DFT results

With a test of r2SCAN+U's magnetic order (no splitting calculated), we obtain for perovskite KVF3 (Pm-3m) (remark: not an altermagnet) a mean altermagnetic spin-splitting energy calculated with the HSE06 hybrid functional of 0.000 eV. Calculations on O4TiV2 (No. 12) with DFT-HSE06 yield a magnetization M of 0.00 μB/atom. With DFT-r2SCAN, we obtain for As4BeCdGe2 (No. 82) a formation energy from the elements of -0.16 eV atom⁻¹. With DFT-r2SCAN, we obtain for CaFeO3 (Pnma) a calculated density of 4.54 g/cm^3, an E_compound − E_competing phases of -27 meV per atom, a cohesion energy of 5.33 eV atom⁻¹ and a DOS at the Fermi level of 0.18 per eV per atom.